DFT results

Compound, Symmetry, System, Theory, Remark, Result
"indium gallium oxide (amorphous, 1 In per 2 Ga)", -, "O atom (neighbours Ga at 1.80 Å (which has 3 O), In at 2.10 Å (6 O), In at 2.24 Å (7 O); 2.86 Å from the defect) at an O vacancy with one H 2.4 Å away (charge 0; as H on metal; the missing O was bonded to 2 In and 1 Ga; the metals nearest to the vacant site are Ga at 1.7 Å, In at 2.0 Å, In at 2.6 Å, In at 3.1 Å and Ga at 3.5 Å)", LAK on r²SCAN geometries, a learned potential made the glass; this form is never the stable one in HSE06, net s spin on the atom (in its PAW sphere) 0.006 electrons; net p spin on the atom (in its PAW sphere) 0.054 electrons
individual Fe atom on the (0001) surface of Ti, -, unreacted with the surface, r²SCAN+rVV10, this method missed its lab check; the slab's magnetism may be an artefact, binding energy against the free atom (positive if bound) 3.91 eV
gas-phase reaction Hf(OH)2I2 + H2O → Hf(OH)3I + HI, -, -, ωB97X-D3(BJ), -, "activation entropy at 298 K and 1 bar (from separated reactants, singlet path) -141.1 J/(mol K); zero-point contribution to the activation enthalpy (from separated reactants, singlet path) -10.2 kJ/mol"
Co cluster (n = 3) deposited on α-cristobalite SiO2(101) with 4.9 Q³ (single) silanols per nm², -, unreacted with the surface, rev-vdW-DF2, the same calculation in r2SCAN+rVV10 missed its lab check; may include a change of the surface itself; rests on an intact structure that is metastable against reacting with the surface, energy of the heaped or upright form less the flat-lying form -0.30 eV
gas-phase silyl group transfer between Al(CH3)2Cl and Si2Cl6 producing Al(SiCl3)(CH3)2 and SiCl4, -, -, PBE0-D3(BJ)//ωB97X-D3(BJ), not checked against measurements, "activation enthalpy at 298 K (from separated reactants, singlet path) 127.4 kJ/mol"
palladium silicide, P-62m, "unsupported nanowire of diameter 1.24 nm with its axis along [0001], made, Pd20Si10 per period, 30 atoms in total", DFT (r2SCAN), -, mean change in bond length on relaxing from the ideal cut -1.1 %; largest distance between nuclei across the wire 11.2 Å
NbSi2, P6222, "C40 structure, in shear on (0001) along [01-10], other stresses relaxed", DFT (r2SCAN), -, strain energy (at 24.5% shear strain) 314.7 meV/atom
saddle point for the gas-phase WOF4 + SiH2I2 → WOF3I + SiH2FI ligand-exchange reaction, -, on the singlet surface, ωB97X-D3(BJ), -, W-F distance (breaking bond) 2.22 Å; W-F Mayer bond order (breaking bond) 0.27; Si-I distance (breaking bond) 2.72 Å; Si-I Mayer bond order (breaking bond) 0.62; W-I distance (forming bond) 2.73 Å; W-I Mayer bond order (forming bond) 0.74
decomposition of CH3CH(CH3)OH* to CH3CH(CH3)O* + H* on the (0001) surface of ruthenium precovered with ethylbenzene at 1.3 molecules per square nanometer, -, "1.59 nm² cell, PhEt: ethylbenzene", rev-vdW-DF2, this method missed its lab check on clean surfaces' barriers; any barrier to entering the layer is left out, energy of the transition state relative to the gas-phase reactant -0.21 eV
single Cl adatom on clean TaC(100), -, -, transition-state theory on r²SCAN+rVV10, this method missed its lab check on barriers, rate per path of hopping in the easiest direction (25 °C) 3500 s⁻¹; rate per path of hopping in the easiest direction (100 °C) 210000 s⁻¹; rate per path of hopping in the easiest direction (250 °C) 2.3e+07 s⁻¹; rate per path of hopping in the easiest direction (400 °C) 3.2e+08 s⁻¹
molybdenum, Im-3m, "freestanding 1.18-nm-thick (111)-oriented thin film, slab of 13 atomic layers, ordered Cl adlayer (5.8 atoms/nm²) on the top surface", PBEsol on rescaled r²SCAN geometries, -, density of states at the Fermi level (per atom of the conductor) 0.647 states/(eV atom)
ZrSiO4, I41/amd, "vacancy of Zr next to interstitial H, charge -1, C1 symmetry, atom: the defect's O, with 1 O, 1 Si and 1 Zr as neighbours", DFT (r2SCAN), -, "on-site force constant (stiffest axis, with all other atoms held) 28.1 eV/Å²; on-site force constant (middle axis, with all other atoms held) 21.8 eV/Å²; on-site force constant (softest axis, with all other atoms held) 5.99 eV/Å²"
MgZnSe2, P-4m2, "interstitial Mo, an ordered alloy", hybrid DFT (HSE06), a lower state may be missing; a charge may not be stable; this method missed its lab check, lowest stable charge -1 e
wurtzite aluminum nitride, P63mc, "defect pair of Ti incorporated on the Al sublattice and S incorporated on the N sublattice, charge 0, spin 1, about C3v symmetry, nucleus: Al with 4 N at 1.86 to 1.94 Å, 2.72 Å from the atom with the most spin, mean of 3 alike", r²SCAN on HSE06 geometries, the isotropic part lacks core polarization, isotropic ²⁷Al hyperfine coupling a 2.59 MHz; axial ²⁷Al hyperfine coupling b (A∥ = a + 2b) 0.62 MHz
OsAl, Pm-3m, Na incorporated on the Al sublattice, DFT (r2SCAN), not checked against measurements, solution energy (against bulk Na and bulk Al) 4.92 eV
ZB indium(III) phosphide, -, "defect pair of H in an interstitial position and N incorporated on the P sublattice, charge +1, C3v symmetry, local vibrational mode: the 3rd highest of 4, 2-fold degenerate", DFT (r2SCAN), -, isotope shift of the harmonic wavenumber (D in place of the defect's H) -19.3 cm-1; harmonic H/D wavenumber ratio (D in place of the defect's H) 1.049; isotope shift of the harmonic wavenumber (¹⁵N in place of ¹⁴N at the defect's N) -12.0 cm-1